When H6 Mg1 Y4 (No. 139) is calculated with r2SCAN, the net magnetic moment is 0.00 μB/atom.
When Al1 La2 O6 V1 (No. 14) is calculated with r2SCAN+U, the density is 6.51 g/cm³.
We ran r2SCAN on Be5 Ca1 N4 (No. 82) and found that its volume is 7.7 Å³/atom.
We ran PBE0 on H1 Li1 Lu2 O4 (No. 6) and found that its volume is 10.7 Å³/atom.